[ωB97M-V//r²SCAN+rVV10 with a CCSD(T) cluster correction] amorphous SiO2 with an areal OH density of 4.1 groups/nm², reaction O-H* + (O)2Si(SiCl3)Cl* → (O)3Si(SiCl3)* + HCl (later ligand exchange; following O-H* + Si2Cl6 → O-Si(SiCl3)Cl2* + HCl and then O-H* + O-Si(SiCl3)Cl2* → (O)2Si(SiCl3)Cl* + HCl; the grafted Si is bonded to two O of the surface; SiCl3 = trichlorosilyl), periodic surface cell, 1.45 nm² (remark: r2SCAN+rVV10 missed its lab check on barriers; may be largely strain; one patch of a glass that a learned potential made): activation energy barrier (Ea) = 2.92 eV, Eb,rev referenced to the adsorbed products = 1.14 eV